First-principles data

At the r²SCAN level, a Zn atom (bonded to 3 O; to 4 O without the defect; 2.38 Å from the defect) at an O vacancy holding one H (charge +1; as H on metal; the missing O was bonded to 4 Zn; nearest metals Zn at 1.7 Å, Zn at 1.9 Å, Zn at 2.1 Å, Zn at 2.4 Å and Zn at 3.4 Å) in amorphous Ga-Zn mixed oxide with a molar Ga-to-Zn ratio of 1:2 (remark: such values missed their lab check; a learned potential made the glass) shows a ⁶⁷Zn NQCC (C_Q) of 46.6 MHz and an asymmetry parameter of the nuclear quadrupole interaction of 0.61.

According to r²SCAN, a Zn atom (bonded to 4 O; 2.85 Å from the defect) at an O vacancy holding one H (charge +1; as H on metal; the missing O was bonded to 1 In and 3 Zn; nearest metals Zn at 1.8 Å, In at 2.1 Å, Zn at 2.5 Å, Zn at 2.6 Å and Zn at 2.9 Å) in amorphous In-Zn mixed oxide with a molar In-to-Zn ratio of 1:3 (remark: such values missed their lab check; a learned potential made the glass) has a ⁶⁷Zn NQCC (C_Q) of 30.5 MHz and an asymmetry parameter of the nuclear quadrupole interaction of 0.10.

At the HSE06 on r2SCAN geometries level, a Zn atom (bonded to 4 O; 3.69 Å from the defect) at an O vacancy with one H 2.6 Å away (charge -1; as H on metal; the missing O was bonded to 2 In and 2 Zn; the metals nearest to the vacant site are In at 1.6 Å, In at 1.9 Å, Zn at 2.6 Å, Zn at 2.7 Å and Zn at 2.9 Å) in non-crystalline In–Ga–Zn oxide with [In]:[Ga]:[Zn] = 5:1:6 (remark: such values missed their lab check; a learned potential made the glass; it may ionize in a larger cell; metals trap two of the electrons, and in HSE06 such forms are almost never as stable as charge +1; the sign means little, as η is near 1) shows a ⁶⁷Zn NQCC (C_Q) of 16.1 MHz.

According to LAK on r2SCAN geometries, a Zn atom (bonded to 3 O; to 4 O without the defect; 2.88 Å from the defect) at an O vacancy holding one H (charge -1; as H on metal; the missing O was bonded to 1 Ga and 3 Zn; nearest metals Zn at 1.5 Å, Ga at 1.7 Å, Zn at 2.0 Å, Zn at 2.3 Å and Ga at 3.4 Å) in non-crystalline In–Ga–Zn oxide with [In]:[Ga]:[Zn] = 1:3:6 (remark: such values missed their lab check; a learned potential made the glass; metals trap two of the electrons, and in HSE06 such forms are almost never as stable as charge +1) has a ⁶⁷Zn NQCC (C_Q) of 48.2 MHz.

According to r²SCAN, a Zn atom (bonded to 5 O; 2.61 Å from the defect) at an O vacancy holding two H (charge +2; as one H on metal and a hydroxyl; the missing O was bonded to 3 In and 1 Zn; nearest metals In at 2.0 Å, Zn at 2.3 Å, In at 2.4 Å, In at 2.8 Å and Zn at 2.8 Å) in non-crystalline In–Ga–Zn oxide with [In]:[Ga]:[Zn] = 2:1:3 (remark: such values missed their lab check; a learned potential made the glass) has a ⁶⁷Zn NQCC (C_Q) of 13.3 MHz and an asymmetry parameter of the nuclear quadrupole interaction of 0.65.

At the r²SCAN level, a Zn atom (bonded to 4 O; 3.92 Å from the defect) at an O vacancy (charge +2; the missing O was bonded to 4 Zn; nearest metals Zn at 2.0 Å, Zn at 2.1 Å, Zn at 2.3 Å, Zn at 2.5 Å and Zn at 3.5 Å) in amorphous In-Zn mixed oxide with a molar In-to-Zn ratio of 1:2 (remark: such values missed their lab check; a learned potential made the glass; includes a lasting rearrangement of the glass) shows a ⁶⁷Zn NQCC (C_Q) of 19.2 MHz and an asymmetry parameter of the nuclear quadrupole interaction of 0.25.

According to HSE06 on r2SCAN geometries, a Zn atom (bonded to 4 O; 3.67 Å from the defect) at an O vacancy holding one H (charge -1; as H on metal; the missing O was bonded to 3 In; nearest metals In at 1.9 Å, In at 2.2 Å, In at 2.2 Å, Zn at 3.5 Å and Zn at 3.5 Å) in non-crystalline In–Ga–Zn oxide with [In]:[Ga]:[Zn] = 3:1:2 (remark: such values missed their lab check; a learned potential made the glass; it may ionize in a larger cell; metals trap two of the electrons, and in HSE06 such forms are almost never as stable as charge +1; includes a lasting rearrangement of the glass) has a ⁶⁷Zn NQCC (C_Q) of -17.9 MHz.

At the HSE06 on r2SCAN geometries level, a Zn atom (bonded to 4 O; 2.71 Å from the defect) (the lower in coupling of 2 such) at an O vacancy (charge +2; the missing O was bonded to 1 Ga and 2 Zn; nearest metals Ga at 2.4 Å, Zn at 2.7 Å, Zn at 2.7 Å, Zn at 2.7 Å and Zn at 2.8 Å) in amorphous Ga-Zn mixed oxide with a molar Ga-to-Zn ratio of 1:5 (remark: such values missed their lab check; a learned potential made the glass; the sign means little, as η is near 1) shows a ⁶⁷Zn NQCC (C_Q) of 21.6 MHz.

According to HSE06 on r2SCAN geometries, a Zn atom (bonded to 4 O; 3.89 Å from the defect) at interstitial H (charge -1; as H on metal; nearest metals Zn at 1.7 Å, In at 2.0 Å, Zn at 2.8 Å, In at 3.3 Å and Zn at 3.4 Å) in non-crystalline In–Ga–Zn oxide with [In]:[Ga]:[Zn] = 1:1:4 (remark: such values missed their lab check; a learned potential made the glass; usually not the lowest form at this charge) has a ⁶⁷Zn NQCC (C_Q) of 21.7 MHz.

At the r²SCAN level, a Zn atom (bonded to 5 O; 2.46 Å from the defect) at two interstitial H from a split H2 (charge 0; as one H on metal and a hydroxyl; the metals nearest to either H are Zn at 1.6 Å, Ga at 2.4 Å, Zn at 2.5 Å, Ga at 2.6 Å and Zn at 2.7 Å) in low-density non-crystalline InGaZnO4 (mass density 5.53 g/cm³) (remark: such values missed their lab check; a learned potential made the glass) shows a ⁶⁷Zn NQCC (C_Q) of -16.1 MHz and an asymmetry parameter of the nuclear quadrupole interaction of 0.67.

According to LAK on r2SCAN geometries, a Zn atom (neighbours O at 1.99, 1.99 and 2.02 Å; H at 1.66 Å; nearest metal Zn at 2.66 Å; 1.66 Å from the defect) at an O vacancy holding one H (charge -1; as H on metal; the missing O was bonded to 2 Ga and 1 Zn; nearest metals Ga at 1.5 Å, Ga at 1.7 Å, Zn at 2.1 Å, Zn at 3.2 Å and Zn at 3.4 Å) in amorphous In-Ga-Zn oxide (In:Ga:Zn = 1:1:2) (remark: such values missed their lab check; a learned potential made the glass; metals trap two of the electrons, and in HSE06 such forms are almost never as stable as charge +1) has a ⁶⁷Zn NQCC (C_Q) of 20.4 MHz and an asymmetry parameter of the nuclear quadrupole interaction of 0.83.

At the r²SCAN level, a Zn atom (bonded to 4 O; 3.74 Å from the defect) at interstitial H (charge -1; as a hydroxyl; nearest metals Zn at 2.4 Å, Zn at 2.5 Å, Ga at 2.6 Å, Ga at 2.8 Å and Zn at 3.0 Å) in amorphous Ga-Zn mixed oxide with a molar Ga-to-Zn ratio of 1:1 (remark: such values missed their lab check; a learned potential made the glass; metals trap two of the electrons; includes a lasting rearrangement of the glass) shows a ⁶⁷Zn NQCC (C_Q) of 16.7 MHz and an asymmetry parameter of the nuclear quadrupole interaction of 0.20.

According to HSE06 on r2SCAN geometries, a Zn atom (bonded to 5 O; to 6 O without the defect; 3.42 Å from the defect) at an O vacancy (charge 0; the missing O was bonded to 3 Ga; nearest metals Ga at 1.5 Å, Ga at 1.9 Å, Ga at 2.2 Å, Ga at 3.1 Å and Zn at 3.4 Å) in amorphous Ga-Zn oxide (Ga:Zn = 2:1) (remark: such values missed their lab check; a learned potential made the glass; includes a lasting rearrangement of the glass) has a ⁶⁷Zn NQCC (C_Q) of 17.4 MHz.

At the HSE06 on r2SCAN geometries level, a Zn atom (bonded to 4 O; 3.36 Å from the defect) at interstitial H (charge +1; as a hydroxyl; nearest metals Zn at 2.4 Å, In at 2.8 Å, In at 2.8 Å, In at 2.9 Å and In at 3.2 Å) in amorphous In-Zn oxide (In:Zn = 2:1) (remark: such values missed their lab check; a learned potential made the glass) shows a ⁶⁷Zn NQCC (C_Q) of -16.2 MHz.

At the LAK on r2SCAN geometries level, a Zn atom (bonded to 4 O at 1.92 to 2.13 Å) in non-crystalline In–Ga–Zn oxide with [In]:[Ga]:[Zn] = 2:1:2 (pristine, quenched model 7) (remark: such values missed their lab check; a learned potential made the glass) shows a ⁶⁷Zn NQCC (C_Q) of 27.3 MHz.

According to LAK on r2SCAN geometries, a Zn atom (bonded to 4 O; 3.32 Å from the defect) at an O vacancy (charge +2; the missing O was bonded to 4 Zn; nearest metals Zn at 1.9 Å, Zn at 2.0 Å, Zn at 2.1 Å, Zn at 2.9 Å and Zn at 3.3 Å) in amorphous In-Zn mixed oxide with a molar In-to-Zn ratio of 1:5 (remark: such values missed their lab check; a learned potential made the glass) has a ⁶⁷Zn NQCC (C_Q) of -26.7 MHz.

According to LAK on r2SCAN geometries, a Zn atom (bonded to 4 O; 3.84 Å from the defect) at an O vacancy holding one H (charge -1; as H on metal; the missing O was bonded to 4 In; nearest metals In at 1.9 Å, In at 2.0 Å, In at 2.3 Å, In at 2.9 Å and Zn at 3.7 Å) in amorphous In-Zn mixed oxide with a molar In-to-Zn ratio of 5:1 (remark: such values missed their lab check; a learned potential made the glass; it may ionize in a larger cell; metals trap two of the electrons, and in HSE06 such forms are almost never as stable as charge +1) has a ⁶⁷Zn NQCC (C_Q) of 24.1 MHz.

At the r²SCAN level, a Zn atom (bonded to 4 O; 2.49 Å from the defect) at interstitial H (charge +1; as a hydroxyl; nearest metals Zn at 2.5 Å, Zn at 2.5 Å, In at 2.7 Å, In at 3.0 Å and In at 3.0 Å) in amorphous In-Zn oxide (In:Zn = 1:1) (remark: such values missed their lab check; a learned potential made the glass) shows a ⁶⁷Zn NQCC (C_Q) of -16.0 MHz and an asymmetry parameter of the nuclear quadrupole interaction of 0.59.

According to r²SCAN, a Zn atom (bonded to 4 O; 3.61 Å from the defect) at an O vacancy holding two H (charge 0; as two H on metals; the missing O was bonded to 2 Ga and 1 Zn; nearest metals Ga at 1.8 Å, Ga at 2.4 Å, Zn at 2.6 Å, Ga at 3.0 Å and Ga at 3.6 Å) in non-crystalline In–Ga–Zn oxide with [In]:[Ga]:[Zn] = 1:4:1 (remark: such values missed their lab check; a learned potential made the glass; includes a lasting rearrangement of the glass) has a ⁶⁷Zn NQCC (C_Q) of -21.4 MHz and an asymmetry parameter of the nuclear quadrupole interaction of 0.88.

At the HSE06 on r2SCAN geometries level, a Zn atom (bonded to 5 O; to 4 O without the defect; 2.56 Å from the defect) at interstitial H (charge -1; as a hydroxyl; nearest metals Zn at 2.6 Å, Zn at 2.6 Å, In at 2.6 Å, In at 2.6 Å and Ga at 2.7 Å) in non-crystalline In–Ga–Zn oxide with [In]:[Ga]:[Zn] = 5:1:3 (remark: such values missed their lab check; a learned potential made the glass; metals trap two of the electrons, and in HSE06 such forms are almost never as stable as charge +1; includes a lasting rearrangement of the glass) shows a ⁶⁷Zn NQCC (C_Q) of 12.0 MHz.